| Compound | Case | Method | Remark | Work function of the uncoated surface [eV] |
|---|---|---|---|---|
| unmodified iridium (111) | ordered monolayer of the carboxylic acid C7HF5O2 (R-COOH → RCOO* + ½ H2, R = pentafluorophenyl), areal density 3.14 nm⁻², 2-molecule supercell | r2SCAN+rVV10 on rev-vdW-DF2 geometries | not checked against measurements | 5.64 |